## CsAgUTe3 (space group Cmcm), (010) surface, ending in half a plane of Cs over 2 Te
r2SCAN+rVV10 results
surface energy σ: 0.3 J/m²